According to HSE06, Mg-site Pd (Pd_Mg) in periclase (MgO) (charge -1, spin 1/2, about D4h symmetry, nucleus: Mg with 6 O at 1.99 to 2.12 Å, 4.23 Å from the atom with the most spin, mean of 4 alike) has a quadrupole coupling eQVzz/h of ²⁵Mg of -5.47 MHz, a field-gradient asymmetry η of 0.08, a net spin on the atom (in its Voronoi cell) of 0.005 electrons, a net s spin on the atom (in its PAW sphere) of 0.001 electrons, a net p spin on the atom (in its PAW sphere) of 0.001 electrons and a net d spin on the atom (in its PAW sphere) of 0.001 electrons.
According to DD-PBE0 on HSE06 geometries, F on O's site next to Mg on Ga's site in β-Ga2O3 (space group C2/m) (charge +1, spin 1/2, on the O site with 3 Ga at a mean 1.91 Å and the Ga site with 6 O at a mean 2.00 Å, about C1 symmetry, nucleus: Mg with 5 O at 1.96 to 2.13 Å and 1 F at 2.11 Å, part of the defect, 2.13 Å from the atom with the most spin) has a quadrupole coupling eQVzz/h of ²⁵Mg of -10.8 MHz and a net spin on the atom (in its Voronoi cell) of -0.004 electrons.